Computed values

## K2CuIrH6 (space group P-3m1), neutral Cu vacancy, 60-atom cell, from the pure elements
r2SCAN+D3(BJ)-ATM results
remark: doubtful: the cell's symmetry or starting geometry may have kept it from a lower structure
E_form: 1.0 eV

## Ag₃In₃Ni₄ (space group P3̄m1), neutral In antisite on the Ag site (11-fold site), 30-atom cell, chemical potentials of the pure elements
DFT (r2SCAN) results
E_form: -0.8 eV

## Ba₂O₆ReSr (space group C2/m), neutral O self-interstitial, 30-atom cell, chemical potentials of the pure elements
r2SCAN+rVV10 results
remark: doubtful: it includes the strain energy of another functional's geometry
E_form: -1.3 eV

## CGe₇ (space group Imm2), neutral Ge monovacancy (site 1 of 7), 32-atom supercell, Ge-rich conditions
PET-MAD-S 1.6 (machine-learned potential) results
E_form: 2.0 eV

## ordered InAs₀.₂Sb₀.₈ (space group Cm), neutral Sb monovacancy (site 1 of 4), 30-atom cell, chemical potentials of the pure elements
DFT (r2SCAN) results
remark: doubtful
E_form: 2.5 eV

## Al₅NbNiRu₅ (space group I4̄m2), neutral Al monovacancy (site 1 of 3), 24-atom cell, chemical potentials of the pure elements
PET-OMAD-S (machine-learned potential) results
E_form: 4.6 eV

## Ir₂Mg₂Si (space group P4/mbm), neutral Mg monovacancy, 40-atom cell, chemical potentials of the pure elements
optPBE-vdW results
remark: doubtful: it includes the strain energy of another functional's geometry
E_form: 1.3 eV

## N₈Y₅Zr₃ (space group R3̄m), neutral N monovacancy (next to 3 Y and 3 Zr), 32-atom cell, chemical potentials of the pure elements
DFT (r2SCAN) results
E_form: 4.3 eV

## La6CO5 (space group C2/m), neutral H interstitial, 36-atom cell, from the pure elements
MACE-MPA-0 (machine-learned potential) results
E_form: -0.1 eV

## ordered Si₀.₅Ge₀.₅ (space group R3), neutral Ge monovacancy (next to 4 Si), 32-atom supercell, Si-rich conditions
OFR2 results
remark: doubtful: it includes the strain energy of another functional's geometry
E_form: 2.0 eV

## Ca₂La₃Sn₃ (space group P6₃/mcm), neutral La monovacancy, 32-atom cell, chemical potentials of the pure elements
DFT (r2SCAN) results
E_form: 2.5 eV

## Pb₇S₆Se (space group R3̄), neutral S monovacancy, 28-atom cell, chemical potentials of the pure elements
r2SCAN+rVV10 results
remark: doubtful
E_form: 2.4 eV